Computed values

Compound & Space group & Case & Functional & Remark & Result \\
\hline
Si & - & C interstitial defect (C$_{i}$), in its lowest form at each charge & r²SCAN & - & relaxation volume (charge +1, Fermi level at the valence band top) 9.6 Å³; relaxation volume (charge +1, Fermi level at the conduction band bottom) 6.7 Å³; slope of the formation energy with tensile biaxial strain in the (001) plane (charge +1, Fermi level at the valence band top, minimum over orientations) -152 meV/%; slope of the formation energy with tensile biaxial strain in the (001) plane (charge +1, Fermi level at the valence band top, maximum over orientations) 83 meV/%; slope of the formation energy with tensile strain under uniaxial stress along [110] (charge +1, Fermi level at the valence band top, minimum over orientations) -71 meV/%; slope of the formation energy with tensile strain under uniaxial stress along [110] (charge +1, Fermi level at the valence band top, maximum over orientations) 91 meV/% \\
aluminum nitride (AlN) & - & Ni-on-Al substitution (Ni$_{Al}$), in its lowest form at each charge & r²SCAN & not checked against measurements & relaxation volume (charge -1, Fermi level at the valence band top) 3.4 Å³; relaxation volume (charge -1, Fermi level at the conduction band bottom) -3.3 Å³; slope of the formation energy with tensile biaxial strain in the (001) plane (charge -1, Fermi level at the valence band top) -186 meV/%; slope of the formation energy with tensile strain under uniaxial stress along [100] (charge -1, Fermi level at the valence band top, minimum over orientations) -74 meV/%; slope of the formation energy with tensile strain under uniaxial stress along [100] (charge -1, Fermi level at the valence band top, maximum over orientations) -51 meV/% \\
4H-SiC & P6$_3$mc, No. 186 & Si on the C site (Si$_{C}$), in its lowest form at each charge & HSE06 & not checked against measurements & relaxation volume (charge 0) 15.5 Å³; slope of the formation energy with tensile biaxial strain in the (001) plane (charge 0) -402 meV/%; slope of the formation energy with tensile strain under uniaxial stress along [100] (charge 0) -159 meV/% \\
β-Si$_3$N$_4$ & P6$_3$/m, No. 176 & N vacancy next to a C-on-N substitution (V$_{N}$–C$_{N}$), in its lowest form at each charge & HSE06 & not checked against measurements & relaxation volume (charge 0) 0.5 Å³; slope of the formation energy with tensile biaxial strain in the (001) plane (charge 0) 10 meV/%; slope of the formation energy with tensile strain under uniaxial stress along [100] (charge 0, minimum over orientations) 2 meV/%; slope of the formation energy with tensile strain under uniaxial stress along [100] (charge 0, maximum over orientations) 5 meV/% \\
bixbyite In$_2$O$_3$ & - & Cl-on-O substitution (Cl$_{O}$), in its lowest form at each charge & DD-r2SCAN & not checked against measurements & relaxation volume (charge +1, Fermi level at the valence band top) 11.8 Å³; relaxation volume (charge +1, Fermi level at the conduction band bottom) 17.5 Å³; slope of the formation energy with tensile biaxial strain in the (001) plane (charge +1, Fermi level at the valence band top, minimum over orientations) -162 meV/%; slope of the formation energy with tensile biaxial strain in the (001) plane (charge +1, Fermi level at the valence band top, maximum over orientations) -100 meV/%; slope of the formation energy with tensile strain under uniaxial stress along [110] (charge +1, Fermi level at the valence band top, minimum over orientations) -107 meV/%; slope of the formation energy with tensile strain under uniaxial stress along [110] (charge +1, Fermi level at the valence band top, maximum over orientations) 7 meV/% \\
beta-Ga$_2$O$_3$ & C2/m, No. 12 & Ge-on-Ga substitution (Ge$_{Ga}$), in its lowest form at each charge & DD-r2SCAN & not checked against measurements & relaxation volume (charge +1, Fermi level at the valence band top) -0.9 Å³; relaxation volume (charge +1, Fermi level at the conduction band bottom) 6.3 Å³; slope of the formation energy with tensile biaxial strain in the (001) plane (charge +1, Fermi level at the valence band top) 18 meV/%; slope of the formation energy with tensile strain under uniaxial stress along [100] (charge +1, Fermi level at the valence band top) 1 meV/% \\
ferroelectric orthorhombic HfO$_2$ & - & Hf vacancy (V$_{Hf}$), in its lowest form at each charge & r²SCAN & not checked against measurements & relaxation volume (charge -2, Fermi level at the valence band top) 5.5 Å³; relaxation volume (charge -2, Fermi level at the conduction band bottom) 2.0 Å³; slope of the formation energy with tensile biaxial strain in the (001) plane (charge -2, Fermi level at the valence band top) 18 meV/%; slope of the formation energy with tensile strain under uniaxial stress along [100] (charge -2, Fermi level at the valence band top) 81 meV/% \\
intermetallic RuAl & Pm$\bar{3}$m, No. 221 & Al interstitial (Al$_{i}$), Al-Al dumbbell on Al's site, oriented about ⟨110⟩ & r²SCAN & - & relaxation volume (108-site supercell) 22.3 Å³ \\
magnesium oxide (MgO) & - & Mg vacancy next to a F-on-O substitution (V$_{Mg}$–F$_{O}$), in its lowest form at each charge & DD-r2SCAN & not checked against measurements & relaxation volume (charge +1, Fermi level at the valence band top) 3.1 Å³; relaxation volume (charge +1, Fermi level at the conduction band bottom) 13.5 Å³ \\
alpha-Al2O3 & R-3c & interstitial As, in the lowest form on its migration path & PBEsol & not checked against measurements & relaxation volume (charge -1, Fermi level at the valence band top) 26.8 Å³; relaxation volume (charge -1, Fermi level at the conduction band bottom) 18.6 Å³ \\
intermetallic AuAl$_2$ & Fm$\bar{3}$m, No. 225 & O at a vacancy trap on the Au sublattice, O next to 3 Al & r²SCAN & rough, from a coarse k-mesh & relaxation volume -5.3 Å³ \\
gallium nitride (GaN) & - & Cl interstitial defect (Cl$_{i}$), in the lowest form on its migration path & r²SCAN & a rival form or path lies close; not checked against measurements & relaxation volume (charge +1, Fermi level at the valence band top) 19.0 Å³; relaxation volume (charge +1, Fermi level at the conduction band bottom) 24.7 Å³ \\